* the reaction Al(acac)Cl* → AlCl* + acac* on Al-terminated NiAl(100), acac: acetylacetonate: r2SCAN+rVV10//rev-vdW-DF2 (remark: the same calculation in rev-vdW-DF2 missed its lab check; the saddle has no imaginary mode on a rigid slab) transition-state energy relative to the adsorbed reactant 1.19 eV
* solution equilibrium [Mn(H2O)6]^3+ + C2H4O7P2^4- <=> [Mn(C2H5O7P2)(OH)(H2O)3]^- + 2 H2O (water as solvent), ligand, in any protonation state: 1-hydroxyethane-1,1-diphosphonate: LC-ωPBE-D3(BJ)/SMD//B3LYP-D4 with no outer waters (remark: the same calculation in ωB97M-V/SMD missed its lab check; the method's mean absolute error on like measurements is 10.4 log units) binding constant expressed as log10 K at 25 °C 60.8
* one Al atom on an otherwise adsorbate-free monoclinic ZrO2(-111) slab: transition-state theory on r2SCAN+rVV10 (remark: this method missed its lab check on barriers) single-path hopping rate in the most favorable direction at 25 °C 0.0065 s⁻¹, single-path hopping rate in the most favorable direction at 100 °C 7.5 s⁻¹, single-path hopping rate in the most favorable direction at 250 °C 23000 s⁻¹, single-path hopping rate in the most favorable direction at 400 °C 2e+06 s⁻¹
* HNMe2 adsorbed on hydroxylated tetragonal SrTiO3(001), SrO-ended, with 3.3 OH that bridge two Sr and 3.3 lattice OH per nm², undissociated, 0.83 molecules/nm²: ωB97M-V//r2SCAN+rVV10 (remark: not checked against measurements; the real surface's reconstruction is left out; the surface is metastable, as it has a lower form) binding energy to the surface (negative if bound) -0.90 eV
* a (110) superlattice of perovskite CaTiO3 and CaZrO3, 1 and 1 cation planes in turn, stress-free, space group P21/c, pseudocubic axes a ≤ b: PBEsol on r2SCAN+rVV10 geometries (remark: this method missed its lab check) optical dielectric constant along the a axis 5.21, clamped-ion permittivity along the b axis 5.16, ε^∞_cc 4.86
* the reaction AlCpI* → AlI* + (Cp)* on Al/Cu-terminated η2-CuAl(001) (axes b < c < a): r2SCAN+rVV10//rev-vdW-DF2 (remark: the same calculation in rev-vdW-DF2 missed its lab check; an adsorbate has partly split; the saddle has no imaginary mode on a rigid slab) transition-state energy relative to the adsorbed reactant 0.48 eV
* gas-phase abstraction Ir(acac)(CO)2 + O → Ir(CH3C(O)CHC(CH2)O)(CO)2 + OH, acac: acetylacetonate: ωB97M-V//ωB97X-D3(BJ) (remark: this method missed its lab check on activation energies) enthalpy of the transition state at 298 K relative to the separated reactants for step 2 of 2 on the triplet pathway 20.6 kJ/mol
* polar orthorhombic (Pca2_1) Hf0.5Zr0.5O2, La on 6.25% of cation sites, compensating O vacancies on 1.56% of O sites, uncompensated O vacancies on 1.56% of O sites, no applied stress, Hf15Zr15La2O62 quasirandom supercell (one configuration), homogeneous reversal via polar-spacer layer interchange: DFT (r2SCAN) (remark: the same calculation in r2SCAN+rVV10 missed its lab check; real films switch at far lower fields) forward-switching intrinsic Ec, from the steepest gradient of the energy–polarization path 9.4 MV/cm, backward intrinsic coercive field (maximum-slope estimate from the switching path) 6.1 MV/cm
* (100) germanium with a 2×1 dimer reconstruction and every dimer atom singly H-terminated, etch step (*Ge)2(*GeH)Ge• + F2(g) → (*Ge)2(*GeH)GeF + F(g) (the dangling bond taking F from F2), lateral cell size: 1.28 nm²: r2SCAN+rVV10 (remark: this method missed its lab check on barriers; no saddle was found; semilocal DFT tends to lower or remove radicals' barriers) forward barrier from the starting geometry of the path 0.00 eV
* gas-phase oxidative addition Rh(C2H4)2(acac) + HBr → RhH(C2H4)2(acac)Br, acac: acetylacetonate: ωB97X-D3(BJ) Hirshfeld charge of Rh in the first reactant 0.36 e, R_Br–H (reacting bond in reactant 2) 1.42 Å, Mayer bond index for the Br-H bond that reacts in the second reactant 0.99, Hirshfeld charge at the Br center of the second reactant -0.10 e
* tetragonal Ru2Al3 in I4/mmm, free-standing [110] nanowire (d = 0.44 nm), 5-atom Al3Ru2 repeat unit: RPBE on rescaled r2SCAN geometries (remark: this method missed its lab check on elements' work functions) workfunction ϕ 4.30 eV
* amorphous In-Ga-Zn-O (In:Ga:Zn = 1:3:6), Zn atom (with a share of the trapped electrons; neighbours O at 1.93, 2.02 and 2.12 Å; nearest metal Zn at 2.51 Å; 2.54 Å from the defect) at interstitial H (charge -1; as a hydroxyl; nearest metals Zn at 2.5 Å, Ga at 2.5 Å, Zn at 2.5 Å, Ga at 2.7 Å and Zn at 3.0 Å): HSE06 on r2SCAN geometries (remark: such values missed their lab check; a learned potential made the glass; metals trap two of the electrons, and in HSE06 such forms are almost never as stable as charge +1; includes a lasting rearrangement of the glass) electric quadrupole interaction constant C_Q(⁶⁷Zn) -21.3 MHz, asymmetry parameter η of the electric field gradient tensor 0.26
* Si3Ge:Te (P-4m2, [Te] = 3.8×10²⁰ cm⁻³, 1.04% of Si sites), chemically ordered alloy, neutral supercell dopants, site coordinated by 2 Si + 2 Ge, host r2SCAN lattice constants, mm2 site symmetry, SOC neglected: HSE06 on r2SCAN geometries (remark: not checked against measurements; another form is close in energy, and other methods may prefer it; its carriers are neither clearly free nor bound) VBM shift upon doping, with host-core alignment -0.040 eV, retained spectral weight at the valence band maximum (VBM) 98 %, atom-projected weight of Te at the valence band edge EV 1.1 %, ΔEC on doping (host-core aligned) -0.071 eV, remaining spectral weight at the bottom of the conduction band 98 %, Te character of the CBM 2.5 %
* aqueous Si-Si bond cleavage of SiH2-Si by water with H3PO4 assisting, ten-atom silicon cage capped with H, edge site, as on the (100) face (cluster model), 1 M etchant, +3 explicit H2O, direct reaction, no adduct formed: r2SCAN-D4/SMD//B3LYP-D4 (remark: this method missed its lab check) free energy of activation ΔG_act (25 °C, max. rise from reactants or any prior minimum) 125.7 kJ/mol, per-bond log10 TST rate (rate in s⁻¹) for 1 M etchant at T = 25 °C -9.2
* H in place of one Si atom 3.1 Å below the Ni-terminated δ-Ni2Si(100) surface, axes b < a < c, H sits at the side of the vacancy, whose formation is included: r2SCAN+rVV10 on rescaled rev-vdW-DF2 geometries (remark: the same calculation in rev-vdW-DF2 missed its lab check on pure metals; the clean slab may be magnetic) substitutional energy of H in place of Si (H from ½ H2 gas, Si to bulk Si) 2.42 eV
* amorphous In-Ga-Zn oxide (In:Ga:Zn = 1:4:1), O atom (neighbours Ga at 1.79 Å (which has 4 O), Ga at 1.95 Å (5 O), Zn at 1.97 Å (4 O)), defect-free, quenched sample 6, 1 eV broadening, energy scale calibrated to ZnO's measured peak: LAK with a full core hole on r2SCAN geometries (remark: such values missed their lab check; a learned potential made the glass) O K-edge XANES onset energy at σ = 0.25 Mb 532.23 eV, O K-edge XAS centroid (528–548 eV) 538.85 eV, O K-edge XAS peak position (1st of 5 peaks) 533.6 eV, photon energy of O K-edge absorption peak 2 of 5 535.0 eV, O K-edge absorption peak energy (3rd of 5 peaks) 537.1 eV, energy of the 4th of 5 peaks in the oxygen K-edge X-ray absorption spectrum 539.4 eV
* w-aluminum nitride, point defect Sb_N, net spin moment: 2 μB for charge +2, 1 μB for charge +1: DFT (r2SCAN) (remark: the spin is unsure; such energies were too low in their lab check) vertical emission energy for recombination of a conduction band electron with the defect in charge state +2 3.33 eV, vertical excitation energy from the defect level to the CBM, initial charge state +1 4.56 eV, photon energy of vertical emission on hole capture at charge +1, if radiative 0.35 eV, vertical excitation energy from the VBM to the defect level, initial charge state +2 1.57 eV
* β-Si3N4(0001) with NH2 and NH coverages of 6.0 and 6.0 nm⁻², band of the Ru-C stretch of CH bonded to two C and Ru (mixed with the skeletal bend at CH bonded to two C and Ru; one mode per cell) at the reacting site after the step Ru(chd)(CO)3 → Ru(chd)(CO)2* + CO (chd = 1,3-cyclohexadiene), slab model with a cell area of 1.5 nm²: DFT (PBEsol) (remark: the product may have lower forms) mean bond length ⟨r⟩ of the stretching bonds 2.143 Å
* amorphous SiO2 with 4.1×10¹⁴ OH/cm², reaction O-H* + O-ZnCl* → (O)2Zn* + HCl (later ligand exchange; following O-H* + ZnCl2 → O-ZnCl* + HCl; the grafted Zn is bonded to one O and one OH of the surface), 1.45 nm² simulation cell: RPBE//r2SCAN+rVV10 (remark: not checked against measurements; one patch of a glass that a learned potential made) reaction energy to the separated products at the best site found 1.63 eV
* beta-Ga2O3 in C2/m, Zr on Ga's site next to a vacancy of Ga, on the Ga site with 4 O neighbours at a mean 1.84 Å and the Ga site with 6 O neighbours at a mean 2.00 Å, net spin 1 μB at charge -1 and 0 μB at charge -2, in a metastable form at charge -1 and -2: HISS (remark: one charge is never the lowest (negative U); such values missed their lab check) vertical emission energy for recombination of a conduction band electron with the defect in charge state -1 1.19 eV, vertical excitation energy from the defect level to the CBM, initial charge state -2 4.00 eV
* amorphous In-Ga-Zn-O (In:Ga:Zn = 2:1:3), O atom (bonded to 2 In and 2 Zn; 2.88 Å from the defect) at an O vacancy (charge 0; the missing O was bonded to 3 In and 1 Zn; nearest metals In at 2.2 Å, In at 2.3 Å, Zn at 2.4 Å, Zn at 3.2 Å and Zn at 3.2 Å): DFT (r2SCAN) (remark: such values missed their lab check; a learned potential made the glass; it may ionize in a larger cell; includes a lasting rearrangement of the glass) ¹⁷O NMR quadrupolar coupling parameter C_Q 3.73 MHz, asymmetry parameter η of the electric field gradient tensor 0.55
* O vacancy near the interface of SiO2 on Si0.5Ge0.5(001) at the in-plane lattice constant of Si, 0.9 Å into the Si0.5Ge0.5 from interface 1, total charge 0, reaction: Si-Si + HF → Si-F + H-Si: HISS + transition-state theory with a kT/h prefactor (remark: one path at one site in one model; the reactants have a lower arrangement; not checked against measurements) base-10 logarithm of the zero-point-corrected forward rate in s⁻¹ at 125 °C 3.0, base-10 logarithm of the zero-point-corrected forward rate in s⁻¹ at 400 °C 7.3
* Ru(0001)-p(2×2)-O (θ = 1/4, hcp sites), C atom (bonded to 3 H and C) of intact adsorbed Si(nPr)(OMe)3, adsorbed at an areal density of 0.57/nm²: r2SCAN ΔSCF on r2SCAN+rVV10 geometries (remark: not checked against measurements) core-level C 1s binding-energy shift (relative to C bonded to 3 H and C in gaseous Si(nPr)(OMe)3, after adding the adsorbate-free surface's work function) -0.69 eV, initial-state part of the C 1s shift (relative to C bonded to 3 H and C in gaseous Si(nPr)(OMe)3, after adding the adsorbate-free surface's work function) 0.85 eV, final-state (screening) part of the C 1s shift (relative to C bonded to 3 H and C in gaseous Si(nPr)(OMe)3, after adding the adsorbate-free surface's work function) -1.54 eV
* the gas-phase protolysis WBr5 + CH3CH2OH → W(CH3CH2O)Br4 + HBr: r2SCAN-D4//ωB97X-D3(BJ) (remark: the same calculation in ωB97M-V missed its lab check on activation energies; strong spin-orbit coupling is left out) enthalpic barrier at 298 K from infinitely separated reactants along the doublet reaction path -20.0 kJ/mol
* amorphous In-Ga oxide (In:Ga = 1:5), O atom (bonded to 1 In and 2 Ga; 3.01 Å from the defect) at interstitial H (charge -1; as H on metal; nearest metals Ga at 1.6 Å, Ga at 1.9 Å, Ga at 2.6 Å, Ga at 2.9 Å and Ga at 3.0 Å): DFT (r2SCAN) (remark: not checked against measurements; a learned potential made the glass; usually not the lowest form at this charge; without the cell's charged background, about 0.2 eV higher per unit of positive charge; with the core hole its sign may differ) initial-state chemical shift of the O 1s binding energy from its mean in the defect-free film 0.12 eV, initial-state contribution to the O 1s binding energy shift, referenced to the same atom with no defect present -0.14 eV
* amorphous In-Ga-Zn oxide (In:Ga:Zn = 2:1:1), nearest metal to an H on metal at an O vacancy holding one H (charge -1; with two electrons trapped on metals): DFT (r2SCAN) (remark: such values missed their lab check; a learned potential made the glass; most sites may ionize in a larger cell; some sites include a lasting rearrangement of the glass; most sites are probably less stable than at charge +1) mean absolute ⁶⁷Zn quadrupolar coupling constant C_Q over 13 sites where that atom is Zn 21.0 MHz, ⁶⁷Zn C_Q magnitude (min of 13 Zn sites) 6.4 MHz, greatest magnitude of C_Q = e²qQ/h for ⁶⁷Zn among 13 sites where the species is Zn 33.2 MHz, 1σ dispersion in the magnitude of C_Q (e²qQ/h) for ⁶⁷Zn over 13 zinc sites 8.2 MHz, mean magnitude of the nuclear quadrupole coupling constant C_Q of ⁶⁷Zn over the 9 sites bonded to 3 O and 1 H 20.3 MHz, mean magnitude of the nuclear quadrupole coupling constant C_Q of ⁶⁷Zn over the 4 sites bonded to 4 O and 1 H 22.8 MHz
* diamond cubic silicon, Zn_Si–Sn_Si, ground-state configuration in each charge state: hybrid DFT (HSE06) transition level ε(-/2-) measured from the VBM 0.94 eV, ∂(ε(-1/-2) − E_VBM)/∂P 0 meV/GPa, pressure coefficient of EC − ε(-1/-2) -18 meV/GPa
* a 6-atom Rh cluster on hydroxylated monoclinic HfO2(-111), with 2.3 terminal OH and 2.3 bridging OH per nm², lowest form found, unreacted with the surface: HSE06+D3(BJ)//r2SCAN+rVV10 (remark: the same calculation in r2SCAN+rVV10 missed its lab check; may include a change of the surface itself) island binding energy per atom with respect to well-separated adatoms (> 0 if bound) 0.59 eV
* zinc-blende GaAs in F-43m, Ti on Ga's site, charge -1, spin 1, about Td symmetry, nucleus: Ti with 4 As at 2.54 Å, part of the defect and with the most spin: DD-PBE0 on HSE06 geometries (remark: transition-metal guests' couplings missed their lab check; the orbital term is left out, and may be large) A_dip(⁴⁷Ti) (A∥ = A_iso + 2A_dip) 0.00 MHz
* InGaZnO4 (amorphous, surface OH: 6.9 nm⁻²), band of the bend of OH bonded to Ga (the lower in wavenumber of 2 such; one mode per cell) at the reacting site before the step O-H* + WF6 → O-WF5* + HF, slab model with a cell area of 1.2 nm²: DFT (PBEsol) (remark: not checked against measurements; one small patch, and a learned potential made the glass) integrated IR absorption intensity per cell, polarised along the surface normal 23 km/mol
* gaseous SiMe(NMe2)2, name: bis(dimethylamido)(methyl)silicon: binary-encounter-Bethe (BEB) theory on G0W0 levels//ωB97X-D3(BJ) (remark: not checked against measurements) total electron-impact ionization cross section Q_ion(8 eV) 0.228 Å², total electron-impact ionization cross section Q_ion(10 eV) 0.979 Å², total electron-impact ionization cross section Q_ion(12 eV) 1.95 Å², total electron-impact ionization cross section Q_ion(15 eV) 4.23 Å², total electron-impact ionization cross section Q_ion(20 eV) 9.64 Å², total electron-impact ionization cross section Q_ion(30 eV) 17.3 Å²
* amorphous In-Ga-Zn-O (In:Ga:Zn = 3:1:1), Ga atom (with a share of the trapped electrons; neighbours O at 1.84, 1.84 and 1.89 Å; nearest metal In at 2.74 Å; 1.67 Å from the defect) at an O vacancy with one H 3.6 Å away (charge -1; as H on metal; the missing O was bonded to 3 In; the metals nearest to the vacant site are Ga at 1.7 Å, In at 1.7 Å, In at 2.3 Å, In at 3.1 Å and In at 3.1 Å): DFT (r2SCAN) (remark: not checked against measurements; a learned potential made the glass; it may ionize in a larger cell; metals trap two of the electrons, and in HSE06 such forms are almost never as stable as charge +1; without the cell's charged background, about 0.2 eV higher per unit of positive charge; with the core hole its sign may differ) initial-state chemical shift of the Ga 1s binding energy from its mean in the defect-free film -0.14 eV, initial-state contribution to the Ga 1s binding energy shift, referenced to the same atom with no defect present 0.15 eV